First-principles data

amorphous InGaZnO4 with 6.9 OH per nm², reaction O-H* + Sn(iPr)(NMe2)3 → O-Sn(iPr)(NMe2)2* + HNMe2 (first ligand exchange), 1.16 nm² cell; r2SCAN+rVV10 (remark: one patch of a glass that a learned potential made; charges from the smooth valence density); Bader charge of the reacting O atom at the transition state -1.31 e; Bader charge of the reacting H atom at the transition state 0.60 e; Bader charge of the reacting Sn atom at the transition state 1.98 e; Bader charge of the reacting N atom at the transition state -1.24 e
α-Al2O3(0001) bearing 15.3 bridging OH per nm² (hydroxylated), reaction O-H* + (O)2SiH(NMe2)* → (O)3SiH* + HNMe2 (later ligand exchange; following O-H* + SiH(NMe2)3 → O-SiH(NMe2)2* + HNMe2 and then O-H* + O-SiH(NMe2)2* → (O)2SiH(NMe2)* + HNMe2; the grafted Si is bonded to two O of the surface), cell area 1.37 nm²; r2SCAN+rVV10 (remark: charges from the smooth valence density); Bader charge of the reacting O atom at the transition state -1.58 e; Bader charge of the reacting H atom at the transition state 0.57 e; Bader charge of the reacting Si atom at the transition state 3.05 e; Bader charge of the reacting N atom at the transition state -1.43 e
OH-terminated α-cristobalite SiO2(101), 4.9 single SiOH/nm², reaction O-H* + SbBr3 → O-SbBr2* + HBr (first ligand exchange), 1.63 nm² supercell; r2SCAN+rVV10; Bader charge of the reacting O atom at the transition state -1.43 e; Bader charge of the reacting H atom at the transition state 0.45 e; Bader charge of the reacting Sb atom at the transition state 1.57 e; Bader charge of the reacting Br atom at the transition state -0.50 e